MS2 gives TaW (R-3m) a density of states N(E) averaged over approximately EF ± 0.2 eV of 0.886 states/eV per atom, an average electron speed at the Fermi level of 5.828 10⁵ m/s and a ΔE relative to Cmmm of 414.1 meV atom⁻¹. PET-OMat-S (machine-learned potential) gives Co5Pt2Cu (P3m1) (+0.5% equibiaxial strain in (0001)) an average volume per atom of 12.6 Å³/atom. r2SCAN+D3(BJ)-ATM gives ordered Hf0.5Zr0.5O2 (Cmmm) an average volume per atom of 12.7 Å³/atom. DFT (PBEsol) predicts that InAlO3 (P63/mmc) (+1.5% biaxial strain in the (0001) plane, other dimensions held) has an electron effective mass of 0.25 mₑ.